First-principles data

| crystal | space group | system | functional | remark | result |
|---|---|---|---|---|---|
| PbBr2 (lead bromide) | P4_2/mnm | - | AM05 | without LO-TO splitting | highest-frequency Γ mode without LO–TO splitting 145 cm-1 |
| Ca2MnCuO6 | P4/mmm | - | PET-OMat-S (machine-learned potential) | - | volume 11 Å³ per atom |
| ordered Sn0.25Ge0.75 | P-6m2 | +2% biaxial (0001) strain at constant perpendicular cell length | r²SCAN | - | E(ε) − E(0) 8.628 meV/atom; average in-plane stress (tensile positive) 2.800 GPa |
| cubic perovskite calcium zirconate | - | - | PBE | - | conduction-band effective mass 0.53 m_e |